{"formula": "base-centered orthorhombic (BCO) NiTi", "case": "relaxed using the r2SCAN functional, a the shortest axis and b the longest", "xc": "HSE06 + Boltzmann transport with a constant mean free path", "remark": "not checked against measurements", "relative resistivity change in a transverse magnetic field (orbital effect, averaged over three axes, B times mean free path of 100 T nm) [%]": 1.1, "relative resistivity change in a transverse magnetic field (orbital effect, averaged over three axes, B times mean free path of 1000 T nm) [%]": 33, "relative resistivity change from orbital motion in a longitudinal magnetic field, averaged over three axes at Bℓ = 100 T nm [%]": 0.48, "relative resistivity change from orbital motion in a longitudinal magnetic field, averaged over three axes at Bℓ = 1000 T nm [%]": 7.6}